| formula | case | functional | remark | quadrupole coupling eQVzz/h of ⁴⁷Ti [MHz] |
|---|---|---|---|---|
| rutile O₂Ti | ruthenium at the titanium position (Ru(Ti)), charge +1, spin 3/2, about D2h symmetry, nucleus: Ti with 6 O at 1.90 to 2.00 Å, 3.01 Å from the atom with the most spin, mean of 2 alike | PBEsol on HSE06 geometries | not checked against measurements | -13.2 |